[r2SCAN, from the Fermi surface] hexagonal Na₂In₃Ge₃ in P6₃cm, #185: mean plasma frequency = 2.93 eV